InGaZnO4 (amorphous, low density, 5.24 g/cm³), Zn atom (neighbours O at 1.91, 1.98, 2.01 and 2.09 Å; nearest metal Zn at 3.11 Å; 2.3 Å from the defect) at an O vacancy (charge +2; the missing O was bonded to 2 In and 1 Zn; nearest metals In at 2.0 Å, In at 2.1 Å, Zn at 2.3 Å, Ga at 3.1 Å and Zn at 3.2 Å) | LAK ΔSCF on r²SCAN geometries (remark: not checked against measurements; a learned potential made the glass; includes a lasting rearrangement of the glass; without the cell's charged background, about 0.2 eV higher per unit of positive charge) | Zn 2p XPS binding energy shift vs. the mean over Zn atoms in the defect-free film 0.11 eV